Computed values

formula	space group	system	theory	remark	result
monoclinic ordered W₀.₇₅Mo₀.₂₅O₃	Cm, No. 8	uniaxial strain ε = +2.4% along [100]	r2SCAN	-	strain-induced change in total energy 4.633 meV atom⁻¹; uniaxial normal stress (compression negative) 2.101 GPa
monoclinic ordered AlP₀.₅As₀.₅	Cm, No. 8	uniaxial [100] strain of +1%, laterally clamped	rev-vdW-DF2	doubtful: it includes the strain energy of another functional's geometry	strain-induced change in total energy -0.518 meV atom⁻¹
KLaTe2	R-3m	+2% uniaxial strain along [1-100]	revPBE	-	strain-induced change in total energy 1.823 meV atom⁻¹; uniaxial normal stress (compression negative) 0.737 GPa
trigonal GeBiSb₃Te₇	P3m1, No. 156	ε_biax = +1.5% in the (0001) plane, all other strains zero	rev-vdW-DF2	-	strain-induced change in total energy 4.083 meV atom⁻¹; half-trace of the in-plane stress tensor (compression negative) 1.338 GPa